First-principles data

Within r2SCAN with spin–orbit coupling, hole carriers in Ba5Si8O21 (C2/c) (remark: The holes are so heavy that they may hop rather than move in bands, which the calculation assumes) is found to have a peak thermoelectric power factor per relaxation time at 300 K of 0.38 ×10¹⁰ W/(m K² s), a peak thermoelectric power factor per relaxation time at 600 K of 0.60 ×10¹⁰ W/(m K² s) and a peak thermoelectric power factor per relaxation time at 900 K of 0.80 ×10¹⁰ W/(m K² s).
Within HSE06 with spin–orbit coupling, free carriers (electrons) in thorium nitride iodide (ThNI) (P4/nmm) is found to have a maximum PF/τ at 300 K with a Seebeck coefficient of at least 100 μV/K in magnitude of 5.0 ×10¹⁰ W/(m K² s) and a maximum PF/τ at 600 K with a Seebeck coefficient of at least 100 μV/K in magnitude of 25 ×10¹⁰ W/(m K² s).
Free carriers (electrons) in Cu2HgGeTeSe3 (Cm) was studied in HSE06 with spin–orbit coupling, where its maximum PF/τ at 300 K with a Seebeck coefficient of at least 100 μV/K in magnitude equals 1.7 ×10¹⁰ W/(m K² s), its maximum PF/τ at 600 K with a Seebeck coefficient of at least 100 μV/K in magnitude equals 7.2 ×10¹⁰ W/(m K² s) and its maximum PF/τ at 900 K with a Seebeck coefficient of at least 100 μV/K in magnitude equals 16 ×10¹⁰ W/(m K² s).
Free carriers (electrons) in tristrontium tungstate (Sr3WO6) (P2_1/c) was studied in r2SCAN with spin–orbit coupling, where its maximum PF/τ at 300 K with a Seebeck coefficient of at least 100 μV/K in magnitude equals 8.7 ×10¹⁰ W/(m K² s).